r²SCAN gives an In_Mo center (site 2 of 3) in monoclinic ZrMo3Te8 (Pm) (1 in 6) (remark: doubtful: it includes the strain energy of another functional's geometry) a ΔE_sub of 1.26 eV.

r2SCAN+D3(BJ)-ATM gives a Sb_Si center in monoclinic YScSi2O7 (C2) (1 in 6) (remark: doubtful: it includes the strain energy of another functional's geometry) a ΔE_sub of 6.81 eV.

MACE-MPA-0 (machine-learned potential) predicts that an Ag_Zn center in tetragonal TiZnGa2 (P4/mmm) (1 in 8) has a ΔE_sub of 0.45 eV.

WC predicts that an As_Se center in trigonal La2O2Se (P-3m1) (1 in 6) (remark: doubtful: it includes the strain energy of another functional's geometry) has a ΔE_sub of 2.97 eV.